First-principles data

Formula, Space group, Case, Theory, Remark, Result
Ta-doped Σ5 (001) twist grain boundary in fcc Ir, -, one solute per 0.74 nm² of boundary area, DFT-r2SCAN, not checked against measurements, "surface segregation energy from a substitutional site in bulk Ir, solute at its most stable site on either fracture surface (negative if bound) -0.38 eV"
"gallium zinc oxide (amorphous, 5 Ga per 1 Zn)", -, "O atom (bonded to 1 Ga and 2 Zn; 2.66 Å from the defect) at interstitial H (charge -1; as H on metal; nearest metals Ga at 1.6 Å, Zn at 2.2 Å, Zn at 2.8 Å, Ga at 2.9 Å and Ga at 3.0 Å)", HSE06 on r2SCAN geometries, such values missed their lab check; a learned potential made the glass; usually not the lowest form at this charge, ¹⁷O quadrupolar coupling constant C_Q 5.77 MHz
"hydroxylated β-Ga2O3(010), with 5.8 terminal OH and 5.8 bridging OH per nm²", -, "reaction O-H* + SiH3(NiPr2) → O-SiH3* + HNiPr2 (first ligand exchange), 1.37 nm² cell", r2SCAN+rVV10, other bonds change too, final length of the Si-O bond formed in the reaction 1.63 angstrom
polar Pca2_1 HfO2(001) slab between the (110) faces of two tungsten electrodes shorted together, -, "8 cation planes thick, bcc W strained to fit the film, abrupt single-domain model, polarization counted from cubic fluorite, with 1/2 H added for each outermost cation at its top interface, polarized away from the top interface", RPBE on r2SCAN+rVV10 geometries, not checked against measurements, out-of-plane internal field E_int in the film (positive if parallel to the polarization) 1.7 MV/cm
WSi2, I4/mmm, "interstitial F, most stable site, F taken from HF with release of H2", RPBE on rescaled r2SCAN geometries, not checked against measurements, solution energy without ZPE correction 5.89 eV; solution energy including r2SCAN zero-point energy 5.86 eV
"aqueous cleavage of the Si-O bond of Si-OH at a corner of the cage Si4O6, whose other corners bear H (a cluster model of SiO2) by OH⁻", -, "3 extra explicit H2O, [etchant] = 1 M, associative pathway", r2SCAN-D4/SMD//B3LYP-D4, this method missed its lab check, "product-complex free energy at 25 °C, referenced to the free reactants -36.8 kJ mol⁻¹"
bare Mo(100), -, "recoil ejection of Mo from the surface, kick along the outward normal to the Mo atom, which has 9 Mo-Mo bonds to the surface and is outermost, 0.79 nm² cell at 0 K, one trajectory after a recoil of 6.766 eV", r2SCAN molecular dynamics, -, pull-back force on Mo at 15.36 fs 2.84 eV/Å; pull-back force on Mo at 32.39 fs 2.35 eV/Å; pull-back force on Mo at 48.56 fs 2.07 eV/Å; pull-back force on Mo at 71.17 fs 1.64 eV/Å; pull-back force on Mo at 98.31 fs 1.23 eV/Å; pull-back force on Mo at 125.39 fs 0.92 eV/Å
the reaction Al(CH3)2Cl* + RuCl4* → Al(CH3)2Cl2* + RuCl3* on Al/Ru-terminated RuAl(110), -, -, r2SCAN+rVV10//rev-vdW-DF2, this method puts whole depositions too far uphill; a bond is so stretched that an adsorbate may be little more than its pieces; the slab's lower magnetic state isn't used, reaction energy with each species adsorbed separately 0.71 eV
bare GaN(10-10), -, "band of the O-H stretch of weakly hydrogen-bonded OH bonded to Ga (one mode per cell) at the reacting site after the step H2O(g) → OH* + H* (at two bonded surface atoms (bare Ga and bare N)), computational cell 1.3 nm² in area", DFT-PBEsol, "not checked against measurements; the product may have lower forms; rough, from few k-points", total in-plane IR intensity per cell (both components added) 160 km/mol
otherwise clean InAs(001) with the β2(2×4) reconstruction, -, "reaction PH3(g) + CH3* → PH2* + CH4(g) (exchange with a surface group; the molecule's H atom bonds to the surface group's C atom, and the rest of the molecule stays on the surface) at a surface In atom at the trench's edge, adjacent As-H group, surface supercell of 2.96 nm²", rev-vdW-DF2//r2SCAN+rVV10, not checked against measurements, "adsorption energy before reaction, E(adsorbed) − E(separated) -0.55 eV; reaction energy ΔE, separated reactants → separated products -0.52 eV; reaction energy at the most stable site found, from separated reactants to separated products -0.90 eV; E_rxn with the gaseous product still adsorbed, relative to the separated reactants -0.71 eV; energy of desorption of the gaseous product 0.20 eV"
amorphous In-Ga-Zn oxide (In:Ga:Zn = 2:1:1), -, "O atom (bonded to 2 In, 1 Ga and 1 Zn; 3.96 Å from the defect) at interstitial H (charge +1; as a hydroxyl; nearest metals Zn at 2.5 Å, In at 2.6 Å, Zn at 2.7 Å, Ga at 2.9 Å and Zn at 2.9 Å)", DFT-r2SCAN, "not checked against measurements; a learned potential made the glass; includes a lasting rearrangement of the glass; without the cell's charged background, about 0.2 eV higher per unit of positive charge; with the core hole its sign may differ", "initial-state O 1s binding energy relative to the average for oxygen in the defect-free film -0.23 eV; ΔE_B(O 1s, initial state) with respect to the same site in the defect-free cell -0.06 eV"
"adsorbate-free W2N(001) (tetragonal, β-Mo2N prototype)", -, "ordered monolayer of the carboxylic acid C9H18O2 (R-COOH → RCOO* + ½ H2, R = octyl), molecular coverage 3.64 nm⁻², 2 per periodic cell", BEEF-vdW on rev-vdW-DF2 geometries, not checked against measurements, φ (uncoated substrate) 4.18 eV
oxygen vacancy with an added hydrogen atom near the interface of Al2O3 deposited on GaN(0001), -, depth 2.7 Å in a-Al2O3 from interface 1 with the Ga face (0001) of GaN, DFT-HSE06, one site in one model; one charge is only metastable; includes a wider rearrangement of the stack; this method missed its lab check, "ε(+1/-1) − E_VBM, GaN 3.50 eV"
anatase titanium dioxide, -, "Al atom occupying a Ti lattice site, overall spin moment 2 μB when the defect charge is +1, 1 μB when it is 0", DD-r2SCAN, "the same atoms are lower as another defect; from an extrapolated curve; such barriers missed their lab check, and real ones can be far lower", "classical electron-capture energy barrier from the crossing of the configuration-coordinate curves, initial charge +1 0.56 eV; Marcus barrier for electron capture in charge state +1 0.71 eV"
argutite (germania), -, "Hg atom occupying a Ge lattice site, charge 0, spin 1, about D2h symmetry, nucleus: O with 3 Ge at 1.87 to 1.91 Å, 4.45 Å from the atom with the most spin, mean of 8 alike", r2SCAN on HSE06 geometries, in a test radical the isotropic part was over 25% off the all-electron value, isotropic hyperfine interaction with the oxygen-17 nucleus -1.60 MHz; ¹⁷O anisotropic HFCC A_aniso (A∥ = A_iso + 2A_aniso) -1.48 MHz
InGaZnO4 (space group R3m) doped with 1.4×10²¹ cm⁻³ La on 11.1% of the In sites, -, "non-SOC calculation, crystal with distinct Ga and Zn layers, ordered array of charge-neutral dopants, undoped lattice constants from r2SCAN", LAK on r2SCAN geometries, the same calculation in HSE06 missed its lab check, computed change in the gap between the host-like VBM and CBM on doping 0.161 eV